Simulation summary

r²SCAN+D3(BJ) gives monoclinic WMoSSe3 in No. 11 (remark: doubtful) an electron effective mass m* of 0.84 m_0. r²SCAN gives monoclinic CdHg2Zn2S5 in No. 8 an electron effective mass m* of 0.12 m_0. GGA-PBEsol gives monoclinic In3Al2P4As in No. 5 an electron effective mass m* of 0.10 m_0. GGA-PBEsol gives trigonal Li2BaSrBi2 in No. 164 an electron effective mass m* of 0.33 m_0. WC gives orthorhombic AgNi2GaF8 in No. 65 an electron effective mass m* of 1.50 m_0. r²SCAN predicts that monoclinic SrCa3Zn4O8 in No. 6 has an electron effective mass m* of 0.35 m_0. optPBE-vdW predicts that Y3GaAl3N7 in Cm has an electron effective mass m* of 0.30 m_0. r²SCAN gives tetragonal Tl2TaSBr5 in No. 107 an electron effective mass m* of 1.10 m_0. LAK gives BaHfAsPO8 in Cm an electron effective mass m* of 0.57 m_0. rVV10 gives a 2D sheet of orthorhombic HgNO3I in No. 62 (2 layers) an electron effective mass m* of 1.27 m_0. GLLB-SC gives monoclinic ordered Mg0.5Cd0.5S in No. 8 an electron effective mass m* of 0.27 m_0. TASK gives cubic Cs2PoAt6 in No. 225 an electron effective mass m* of 0.29 m_0. r²SCAN+rVV10 predicts that rhombohedral K2PbW2O8 in No. 166 has an electron effective mass m* of 1.55 m_0. r²SCAN+rVV10 predicts that monoclinic MnS6F2 in No. 12 (remark: not the ground state) has an electron effective mass m* of 0.89 m_0. HISS gives Ag2SnS2Te in Cmc21 an electron effective mass m* of 0.17 m_0. r²SCAN predicts that orthorhombic ordered Sn0.5Si0.5N in No. 46 has an electron effective mass m* of 0.32 m_0. GGA-PBEsol gives KHfO3 in C2/c an electron effective mass m* of 1.73 m_0. LDA predicts that monoclinic YSc2InN4 in No. 12 has an electron effective mass m* of 0.43 m_0. BEEF-vdW predicts that Ta2SnO6 in C2/m has an electron effective mass m* of 0.99 m_0. GGA-PBEsol predicts that monoclinic CsThS2F in No. 11 (remark: doubtful) has an electron effective mass m* of 1.04 m_0. r²SCAN predicts that monoclinic Sr2NbSbO7 in No. 8 (remark: doubtful) has an electron effective mass m* of 3.17 m_0. HSE predicts that monoclinic BeZnS2 in No. 8 (remark: doubtful) has an electron effective mass m* of 0.39 m_0. GGA-PBEsol predicts that monoclinic MgAl2SeS3 in No. 8 has an electron effective mass m* of 0.32 m_0. HISS gives monoclinic MgZn2V2O8 in No. 12 (remark: doubtful) an electron effective mass m* of 4.50 m_0. GGA-PBEsol gives triclinic In3GaAl2AsSb5 in No. 1 (remark: doubtful: the gap is so narrow that the bands may be inverted) an electron effective mass m* of 0.02 m_0. PBEsol+D3 gives monoclinic Cd3Al2GaAs3Se3 in No. 8 an electron effective mass m* of 0.06 m_0. HSE predicts that cubic Mg3BeC2 in No. 224 has an electron effective mass m* of 0.26 m_0. GGA-PBEsol predicts that monoclinic ordered Mg0.5Zn0.5S in No. 8 has an electron effective mass m* of 0.21 m_0. r²SCAN predicts that orthorhombic Lu2TlF7 in No. 65 has an electron effective mass m* of 0.95 m_0. M11-L predicts that monoclinic Ag3LaGa2O6 in No. 12 has an electron effective mass m* of 0.40 m_0. r²SCAN predicts that orthorhombic LaCrCl3F3 in No. 42 (remark: doubtful) has an electron effective mass m* of 1.34 m_0. vdW-DF3-opt1 predicts that monoclinic Ba2HgAsSb in No. 11 (remark: doubtful: the gap is so narrow that the bands may be inverted) has an electron effective mass m* of 0.08 m_0.